Calculated properties

When HfZnO3 [R-3, #148] is calculated with HSE (remark: doubtful), the hole effective mass mh* harmonically averaged over directions is 1.489 m₀.
We ran WC on HfZrMo4O16 [C2] (+1% biaxial strain in the (001) plane) (remark: doubtful) and found that its hole effective mass mh* harmonically averaged over directions is 2.089 m₀.
We ran r²SCAN on LaSrF5 [C2/c, #15] and found that its hole effective mass mh* harmonically averaged over directions is 2.531 m₀.
We ran WC on Cd2Mg2CsAs3 [P-4m2, #115] and found that its hole effective mass mh* harmonically averaged over directions is 0.239 m₀.